Computed values

[AM05] Y₂Sc₂GaN₅ (R3m, #160), neutral N interstitial (Nᵢ), supercell size: 30 atoms, reference: pure elements (remark: doubtful: it includes the strain energy of another functional's geometry): defect formation energy = 1.7 eV